Computed values

Compound, Case, Method, Remark, Relative energy (polar phase set to zero) [meV per 8-atom cell]
single NbOCl₂ sheet adopting the NbOI₂ crystal structure, "paraelectric structure with the lattice parameters of the polar phase, at a biaxial strain of +2%", r²SCAN, not checked against measurements, 194.31